Simulation summary

r2SCAN run on Ca₂NiSi₂ (C2/m, no. 12) finished: interband ε_2 at 3 eV = 8.1, interband ε_2 at 5 eV = 6.4
r2SCAN run on LaPt₃Ge (Cmcm, no. 63) finished: atomic volume = 19.4 Å^3/atom
r2SCAN run on Rb₃LuF₆ (C2/m, no. 12) finished: electron density-of-states effective mass = 0.53 m₀, effective conduction band density of states (300 K) = 9.7e+18 cm⁻³, energy difference between the first and second conduction bands = 2.51 eV, energy separation between the two highest valence bands = 0.00 eV
r2SCAN run on Y₄Co₃ (P3̄, no. 147) finished: formation energy per atom = -0.01 eV/atom
r2SCAN run on La₂Pt₅Ga₄ (Fmmm, no. 69) finished: interband ε_2 at 3 eV = 9.4, interband ε_2 at 5 eV = 8.8
r2SCAN run on Li₂TiVO₄ (P2/m, no. 10) finished: Néel temperature = 262 K, mean-field transition temperature T_MF = 526 K, paramagnetic Curie temperature θ_p = -403 K, magnon bandwidth = 113 meV, maximum magnon velocity = 49 km s⁻¹
r2SCAN run on Sc6CuZn5 (Cmmm) (remark: metallic, and in good metals electrons carry most of the heat) finished: Pugh's ductility index (B/G) = 1.73, longitudinal speed of sound = 5.46 km s⁻¹, sound velocity v_T (shear mode) = 3.12 km s⁻¹, mean sound velocity v_m = 3.46 km s⁻¹, Debye temperature T_D = 392 K, κ_ph,min = 0.94 W m⁻¹ K⁻¹
r²SCAN+rVV10 run on BaCaBi (P4/nmm, no. 129) finished: absorption cross section per unit volume of a small sphere in water from 400 to 700 nm = 9.6 μm²/μm³, absorption cross section per unit volume of a small sphere in water from 700 to 1350 nm = 4.3 μm²/μm³
r2SCAN run on BaCoRhAs₂ (I4̄m2, no. 119) finished: G = 35.6 GPa, Young's modulus (Y) = 91.6 GPa, Poisson ratio (ν) = 0.29, density ρ = 7.11 g/cm³, bulk modulus −V(∂P/∂V) = 71.6 GPa, universal anisotropy index A^U = 0.43
r²SCAN+rVV10 run on CsLaCuCl5 (C2/c) finished: m_h* along b = 13 m₀, hole effective mass along a* = 14 m₀, m*_h,∥c = 48 m₀
r²SCAN+rVV10 run on CsRbTl2Te2 (P-3m1) finished: mean Bader charge on cesium atoms = 0.76 e, mean Bader charge on rubidium atoms = 0.76 e, mean Bader charge on thallium atoms = 0.29 e, mean Bader charge on tellurium atoms = -1.04 e
r2SCAN run on CsRbCu2F8 (I-4) finished: formation energy per atom = -2.15 eV/atom
r2SCAN run on Pt₄Zn (I4/m, no. 87) finished: unscreened plasma energy of the conduction electrons = 3.51 eV, minimum Drude plasma frequency over polarization directions = 3.28 eV, plasmonic FOM (−Re ε/Im ε) at 633 nm = 0.27, solar absorptance of an opaque sample = 33 %, visible transmittance T_vis at a film thickness of 10 nm = 12 %, spectral extent of optical hyperbolicity = 0.00 eV
r²SCAN+U run on Na₃UF₇ (Cm, no. 8) finished: mean atoms-in-molecules (AIM) basin volume for Na = 8.6 Å³, mean atoms-in-molecules (AIM) basin volume for U = 16.9 Å³, mean atoms-in-molecules (AIM) basin volume for F = 16.8 Å³
r2SCAN run on SmPtSi (I4₁md, no. 109) finished: interband ε_2 at 0.5 eV = 54, interband ε_2 at 0.75 eV = 46, interband ε_2 at 1 eV = 34, interband ε_2 at 1.25 eV = 22, interband ε_2 at 1.5 eV = 20, interband ε_2 at 2 eV = 12
r2SCAN run on Zr₄Mo₃ (P6/mmm, no. 191) finished: electronic DOS at the Fermi energy = 0.98 per eV per atom
r²SCAN+rVV10 run on NaTl₂In₃Cl₆ (C2/m, no. 12) finished: m_h* along b = 0.39 m₀, m*_h (7° off [101̄]) = 0.58 m₀, m*_h (10° off [101]) = 1.8 m₀
r2SCAN run on FeRh₅Ir₆ (Immm, no. 71) finished: DOS(E_F) (with SOC) = 1.03 per eV per atom, cohesive energy E_c including the spin-orbit interaction = 5.82 eV/atom
r2SCAN run on SrPuRuO6 (P-31c) finished: m_h* (ab plane) = 23 m₀, m*_h,∥c = 39 m₀
r²SCAN+rVV10 run on Ba2Cd2As2O (P63/mmc) finished: electron density-of-states effective mass = 0.085 m₀, effective conduction band density of states (300 K) = 6.2e+17 cm⁻³, energy difference between the first and second conduction bands = 0.41 eV, effective hole mass = 0.40 m₀, m*_DOS,h = 0.78 m₀, N_V (300 K) = 1.7e+19 cm⁻³
r²SCAN+U run on MnSnF₄ (C2/c, no. 15) finished: m_n* at 4° to the bc-plane normal = 0.47 m₀, electron effective mass at 4° from the c axis = 0.56 m₀, electron effective mass along [010] = 0.58 m₀
r²SCAN+U run on NaBaCrF₆ (P312, no. 149) finished: EFG tensor eigenvalue V_zz for F = 7.71 ×10²¹ V/m², F quadrupolar asymmetry parameter η_Q = 0.14
r2SCAN run on Y₂ZnAl₃ (Fmmm, no. 69) finished: electronic DOS at the Fermi energy = 0.44 per eV per atom
r2SCAN run on Sc₅MgPt₆ (Immm, no. 71) finished: ε′(633 nm) = -8.1, imaginary part of the dielectric function at 633 nm = 6.4